First-principles data

O monovacancy close to the am-SiO2/beta-Ga2O3(-201) heterointerface, 3.1 Å from interface 2 in a-SiO2, coordinated by 2 Si by TASK (remark: one site in one model; shallow levels aren't counted; includes a wider rearrangement of the stack; its rebonding leaves an atom further out short of a bond) → stable charge with the Fermi level at the VBM of β-Ga2O3 2 e, stable charge with the Fermi level at the CBM of β-Ga2O3 0.00 e